With ωB97X-D3(BJ), we obtain for gaseous La(OH)(OiPr)2⁻ (doublet, anion of: hydroxodiisopropoxolanthanum) a net Hirshfeld charge on the La atom of 0.25 e, a sum of Hirshfeld atomic charges over the OH ligand of -0.39 e, a Hirshfeld charge on each isopropoxo ligand of -0.43 e, a Hirshfeld spin on La of 0.95, a Hirshfeld spin population of the OH ligand of 0.01 and a Hirshfeld spin population on each isopropoxo ligand of 0.02.